Computed values

PBE predicts that NbFe<sub>3</sub>Li<sub>3</sub>O<sub>8</sub> [R-3m] (remark: doubtful) has a DOS within ~0.4 eV of E<sub>F</sub> of 0.329 states/eV per atom and a spin polarisation in the vicinity of the Fermi level of -76.27 %.
PBE+D3(BJ) predicts that WTaSe<sub>4</sub> [C2/m] (+3% biaxial strain parallel to (100)) (remark: doubtful) has a DOS within ~0.4 eV of E<sub>F</sub> of 0.451 states/eV per atom.
PBEsol predicts that ordered W<sub>0.5</sub>Mo<sub>0.5</sub>N [P3m1] (P3m1-type order, 6% pairs of dissimilar atoms) has a DOS within ~0.4 eV of E<sub>F</sub> of 0.381 states/eV per atom.
PBE predicts that BiCd<sub>3</sub>Sb [Cmme] has a DOS within ~0.4 eV of E<sub>F</sub> of 0.410 states/eV per atom.
PBE gives Nb<sub>3</sub>S<sub>4</sub> [P6<sub>3</sub>/m] (remark: doubtful) a DOS within ~0.4 eV of E<sub>F</sub> of 0.384 states/eV per atom.
PBE predicts that Mo<sub>2</sub>W<sub>3</sub>HfN<sub>6</sub> [P-3m1] has a DOS within ~0.4 eV of E<sub>F</sub> of 0.389 states/eV per atom.
PBE gives ordered Sn<sub>0.5</sub>Ge<sub>0.5</sub>Sb<sub>2</sub>Te<sub>4</sub> [C2/m] a DOS within ~0.4 eV of E<sub>F</sub> of 0.435 states/eV per atom.
r2SCAN gives Mo2C [Pbcn] a DOS within ~0.4 eV of E<sub>F</sub> of 0.550 states/eV per atom.
PBE gives NbTa<sub>2</sub>P<sub>3</sub> [P-62m] a DOS within ~0.4 eV of E<sub>F</sub> of 0.217 states/eV per atom.
LAK predicts that Ti3NbCo12 [Cmmm] has a DOS within ~0.4 eV of E<sub>F</sub> of 0.875 states/eV per atom.
PBE predicts that Ni<sub>2</sub>Co<sub>2</sub>RuSi<sub>10</sub> [R-3m] (+2% biaxial strain parallel to (0001)) has a DOS within ~0.4 eV of E<sub>F</sub> of 0.312 states/eV per atom, a strain-induced change in total energy of 9.850 meV per atom and an avg. in-plane stress (+ = tension) of 5.242 GPa.
r2SCAN gives MgNi2P [Pnma] (-1% uniaxial strain along [001]) a DOS within ~0.4 eV of E<sub>F</sub> of 0.365 states/eV per atom.
SCAN gives Ti<sub>3</sub>Hf<sub>4</sub>N<sub>7</sub> [C2/m] (-1% [010] uniaxial strain) a DOS within ~0.4 eV of E<sub>F</sub> of 0.358 states/eV per atom.
revPBE gives NiPt<sub>3</sub>Ge<sub>2</sub>Si<sub>2</sub> [Pm] (-2.4% [001] uniaxial strain) a DOS within ~0.4 eV of E<sub>F</sub> of 0.297 states/eV per atom, a strain-induced change in total energy of 3.440 meV per atom and a uniaxial stress (tension positive) of -3.104 GPa.
rSCAN predicts that Rh<sub>6</sub>B<sub>2</sub>Sn<sub>5</sub> [P-62m] (+1.6% [11-20] uniaxial strain) has a DOS within ~0.4 eV of E<sub>F</sub> of 0.284 states/eV per atom.
GFN1-xTB (tight binding) gives Nb<sub>3</sub>WS<sub>7</sub>Se [P3m1] (at a pressure of 3 GPa) a DOS within ~0.4 eV of E<sub>F</sub> of 0.768 states/eV per atom.